Q: What does transition-state theory on ωB97M-V//r2SCAN+rVV10 give for the reaction O-H* + HfCl4 → O-HfCl3* + HCl at a full inhibitor layer of p-toluidine (bound by toluidine + OH* → C7H8N* + H2O; 4.2 per nm²) on amorphous HfO2 with 6.7×10¹⁴ OH/cm² (1.19 nm² cell, gas at 10 Pa) (remark: not checked against measurements; an unconfirmed saddle; one patch of a glass that a learned potential made; other bonds change too; with estimated vibrations)?
A: The log10 of the rate constant of the reaction from the adsorbed state in s⁻¹ (250 °C) is -2.6.

Q: What does transition-state theory on rev-vdW-DF2//r2SCAN+rVV10 give for the reaction O-[C6H15Si]* + HfCl4 → O-HfCl3* + [C6H15Si]Cl at a full inhibitor layer of (tert-butyl)(dimethylamino)dimethylsilane (bound by SiMe2(tBu)(NMe2) + H* → SiC6H15* + C2H7N; 2.1 per nm²) on amorphous SiO2 with 4.1×10¹⁴ OH/cm² (1.45 nm² cell, gas at 10 Pa) (remark: not checked against measurements; one patch of a glass that a learned potential made; the slab has a lower form; with estimated vibrations)?
A: The log10 of the rate constant of the reaction from the adsorbed state in s⁻¹ (250 °C) is -10.2.

Task: estimate the transition-state theory on rev-vdW-DF2//r2SCAN+rVV10 result for the reaction Mn(iPr-amd)2 → Mn(iPr-amd)* + iPr-amd* (Mn(iPr-amd)2 = bis(N,N'-diisopropylacetamidinato)manganese) on bare Cu(111) (1.48 nm² cell, gas at 10 Pa) (remark: this method missed its lab check on sticking probabilities; crowded by its periodic images; from a constrained structure, not a true saddle; the adsorbed molecule has a nearly broken bond; with estimated vibrations).
Answer: log10 of the rate constant of the reaction from the adsorbed state in s⁻¹ (250 °C) 12.8 and log10 of the forward rate per site in s⁻¹, ignoring the reverse reaction (250 °C) 4.1

Q: What does transition-state theory on optB88-vdW//r2SCAN+rVV10 give for the reaction MoCl5 → MoCl4* + Cl* at a full inhibitor layer of butylsilane (bound by SiH3(nBu) → SiC4H11* + ½ H2; 4.7 per nm²) on bare W(110) (1.48 nm² cell, gas at 10 Pa) (remark: not checked against measurements; from a constrained structure, not a true saddle; other bonds change too; the adsorbed precursor is ionized, so this holds only at about one per cell; the inhibitors move aside, over an unknown barrier; the top is only an upper limit; the top may be a constrained point on the way into the layer; with estimated vibrations)?
A: The log10 of the rate constant of the reaction from the adsorbed state in s⁻¹ (400 °C) is 4.1.

Q: What does transition-state theory on rev-vdW-DF2//r2SCAN+rVV10 give for the reaction [C2H5O]* + Ru(EtCp)(dmpd) → dmpd* + [C2H5O]Ru(EtCp) (Ru(EtCp)(dmpd) = (2,4-dimethylpentadienyl)(ethylcyclopentadienyl)ruthenium) at a full inhibitor layer of ethanol (bound by EtOH → C2H5O* + ½ H2; 5.7 per nm²) on bare Ru(0001) slab (1.57 nm² cell, gas at 10 Pa) (remark: not checked against measurements; a higher saddle may lie on the way; an inhibitor lifts off the surface, over an unknown barrier; from a constrained structure, not a true saddle; with estimated vibrations)?
A: The log10 of the rate constant of the reaction from the adsorbed state in s⁻¹ (250 °C) is -13.1.

Task: estimate the transition-state theory on rev-vdW-DF2//r2SCAN+rVV10 result for the reaction [C12H28NSi]* + Ru(EtCp)2 → EtCp* + [C12H28NSi]Ru(EtCp)* (Ru(EtCp)2 = bis(ethylcyclopentadienyl)ruthenium) at a full inhibitor layer of (dimethylamino)dimethyl(octyl)silane (bound by SiMe2(nOct)(NMe2) → SiC12H28N* + ½ H2; 1.1 per nm²) on TiN (100), bare (1.78 nm² cell, gas at 10 Pa) (remark: not checked against measurements; from a constrained structure, not a true saddle; its electronic state is in doubt; with estimated vibrations).
Answer: log10 of the rate constant of the reaction from the adsorbed state in s⁻¹ (250 °C) -35.9

Q: What does transition-state theory on ωB97M-V//r2SCAN+rVV10 give for the reaction ZnEt2 → ZnEt* + Et* (ZnEt2 = diethylzinc) on amorphous Al2O3 with 7.2×10¹⁴ OH/cm² (1.11 nm² cell, gas at 10 Pa) (remark: r2SCAN+rVV10 missed its lab check on sticking probabilities; an approximate top, which may be no true saddle; one patch of a glass that a learned potential made; other bonds change too; the slab has a lower form; with estimated vibrations)?
A: The log10 of the rate constant of the reaction from the adsorbed state in s⁻¹ (250 °C) is 1.9.